Simulation summary

a regular O atom (as a self-trapping site) near the interface of amorphous Al2O3 on amorphous InGa3Zn2O8 (within a-Al₂O₃, 3.8 Å beyond interface 2, first shell of 2 Al) was studied in TASK (remark: one site in one model; shallow levels aren't counted), where its Fermi-level-independent charge state in the band gap of amorphous InGa₃Zn₂O₈ equals 0.00 e.